First-principles data

* ZrTaSeTe3 in #156, neutral Ta on the Zr site, 24-atom supercell, elemental reference states: PET-OMAD-S (machine-learned potential) (remark: doubtful: it includes the strain energy of another functional's geometry) defect formation enthalpy ΔHf 1.87 eV
* Ba2Sr7 in #162, neutral vacancy on the Ba sublattice, supercell of 27 atoms, under strontium-rich conditions: GGA-PBEsol (remark: doubtful) defect formation enthalpy ΔHf 1.02 eV
* Hf2Ta2Se7Te in Pm, neutral Se vacancy (site 3 of 7), 24-atom cell, from the pure elements: optB88-vdW (remark: doubtful: it includes the strain energy of another functional's geometry) defect formation enthalpy ΔHf 2.53 eV
* ZrIr2Pd in #123, neutral Ir on the Zr site, 32-atom supercell, elemental reference states: r²SCAN defect formation enthalpy ΔHf 4.61 eV
* Sr2PdGe2 in #12, neutral vacancy on the Ge sublattice (9-fold site), 30-atom supercell, elemental reference states: r²SCAN defect formation enthalpy ΔHf 1.54 eV
* scandium oxyfluoride (ScOF) in #70, neutral vacancy on the F sublattice, 48-atom supercell, elemental reference states: SevenNet-l3i5 (machine-learned potential) defect formation enthalpy ΔHf 4.44 eV
* SrTiVO5 in #15, neutral vacancy on the vanadium sublattice, 32-atom supercell, elemental reference states: r²SCAN defect formation enthalpy ΔHf 5.15 eV
* Sc3HfSn2C2 in #156, neutral vacancy on the C sublattice (next to 3 Hf and 3 Sc), 32-atom supercell, elemental reference states: r²SCAN defect formation enthalpy ΔHf 3.16 eV
* Sc2TiNi9 in #123, neutral B at an interstitial site, 48-atom supercell, elemental reference states: MACE-MPA-0 (machine-learned potential) defect formation enthalpy ΔHf -1.25 eV
* TiTaMo2 in #123, neutral vacancy on the Ta sublattice, 32-atom supercell, elemental reference states: GGA-PBEsol defect formation enthalpy ΔHf 3.92 eV
* GeSi8C3 in Pmm2, neutral Si vacancy (site 2 of 5), 48-atom cell, from the pure elements: HSE06 (remark: doubtful: it includes the strain energy of another functional's geometry) defect formation enthalpy ΔHf 1.33 eV
* TaSi3C4 in #38, neutral Li at an interstitial site, 32-atom supercell, elemental reference states: r2SCAN+SOC (remark: doubtful: it includes the strain energy of another functional's geometry) defect formation enthalpy ΔHf 1.11 eV